DFT results

clean (110)-oriented GaAs surface, reaction PH3(g) → PH2* + H* (dissociative adsorption; PH2 goes to the In atom and H to the As atom) at two bonded surface atoms (bare In and bare As), 1.35 nm² surface cell | r2SCAN+rVV10 | new P-In bond length in the product: 2.52 angstrom | new H-As bond length in the product: 1.51 angstrom